First-principles data

According to r2SCAN+D4, ThTe3 [P21/m] has a net magnetization of 0.00 μB/atom.
At the r2SCAN+rVV10 level, zinc dibromide (ZnBr₂) [R3̄m] shows a net magnetization of 0.00 μB/atom.